Calculated properties

| Formula | Space group | Case | Method | Result |
|---|---|---|---|---|
| rhombohedral NiRu | R3̄m | ε_biax = +1.2% in the (0001) plane | DFT-PBEsol | density of states within about 0.2 eV of the Fermi energy 1.461 states/eV per atom; Fermi-surface average of v_F 3.139 10⁵ m/s; strain energy 6.022 meV atom⁻¹; ⟨σ_∥⟩ (tension positive) 6.798 GPa |
| tetragonal PbGe₅ | I4̄m2 | - | PET-MAD-S 1.6 (machine-learned potential) | compression modulus 54 GPa |